According to HSE06, a N dopant on an O site adjacent to a Ge dopant on a Ga site in β-Ga2O3 [C2/m] (charge +1, spin 1/2, on the Ga site with 4 O at a mean 1.84 Å and the O site with 3 Ga at a mean 1.87 Å, about C1 symmetry, nucleus: Ga with 4 O at 1.83 to 1.86 Å, 3.42 Å from the atom with the most spin) (remark: the sign means little, as η is near 1) has a ⁶⁹Ga quadrupole coupling constant of -16.4 MHz and an EFG asymmetry parameter η of 0.98. At the DD-PBE0 on HSE06 geometries level, a F dopant on a N site adjacent to a Cd dopant on a Ga site in wurtzite GaN [P63mc] (charge 0, spin 1/2, about C1 symmetry, nucleus: Ga with 3 N at 1.94 to 1.96 Å, with the most spin) (remark: this charge is never the stable one) shows a ⁶⁹Ga quadrupole coupling constant of 36.4 MHz and a site spin magnetisation (Voronoi-cell integration) of 0.302 electrons.